Calculated properties

According to r2SCAN+rVV10, the reaction N-H* + MoCl5 → N-MoCl4* + HCl at a full inhibitor layer of HCOOH (bound by HCOOH + NH2* → CHO2* + NH3; 4.3 per nm²) on amorphous Si3N4 with 4.3 NH2 and 4.3 NH per nm² (1.16 nm² cell) (remark: one patch of a glass that a learned potential made; the slab has a lower form) has a H–Cl distance between the reacting atoms in the transition state of 1.47 Å, a Mo–N distance between the reacting atoms in the transition state of 2.03 Å, a N–H distance between the reacting atoms in the transition state of 1.46 Å and a Mo–Cl distance between the reacting atoms in the transition state of 2.82 Å.

At the r2SCAN+rVV10 level, the reaction O-H* + MoCl5 → O-MoCl4* + HCl at a full inhibitor layer of CF3COOH (bound by CF3COOH + OH* → C2O2F3* + H2O; 3.4 per nm²) on a-SiO2 with a surface OH coverage of 4.1 per nm² (1.45 nm² supercell) (remark: one patch of a glass that a learned potential made; the slab has a lower form) shows a H–Cl distance between the reacting atoms in the transition state of 1.42 Å, a Mo–O distance between the reacting atoms in the transition state of 2.11 Å, an O–H distance between the reacting atoms in the transition state of 1.38 Å and a Mo–Cl distance between the reacting atoms in the transition state of 2.63 Å.

According to r2SCAN+rVV10, the reaction O-H* + MoOCl4 → O-MoOCl3* + HCl at a full inhibitor layer of bis(dimethylamino)dimethylsilane (bound by SiMe2(NMe2)2 + H* → SiC4H12N* + C2H7N; 1.8 per nm²), less one molecule per cell, on a-Al2O3 with a surface OH coverage of 7.2 per nm² (1.11 nm² supercell) (remark: one patch of a glass that a learned potential made; the slab has a lower form) has a H–Cl distance between the reacting atoms in the transition state of 1.55 Å, a Mo–O distance between the reacting atoms in the transition state of 1.93 Å, an O–H distance between the reacting atoms in the transition state of 1.21 Å and a Mo–Cl distance between the reacting atoms in the transition state of 2.93 Å.

According to r2SCAN+rVV10, the reaction O-H* + HfCl4 → O-HfCl3* + HCl at a full inhibitor layer of acetylacetone (enol) (bound by Hacac + OH* → C5H7O2* + H2O; 2.8 per nm²) on Cu2O(100) with 5.6 bridging OH per 100 Å² (model for the native oxide on copper) (1.43 nm² supercell) has a H–Cl distance between the reacting atoms in the transition state of 1.34 Å, a Hf–O distance between the reacting atoms in the transition state of 1.99 Å, an O–H distance between the reacting atoms in the transition state of 1.82 Å and a Hf–Cl distance between the reacting atoms in the transition state of 2.69 Å.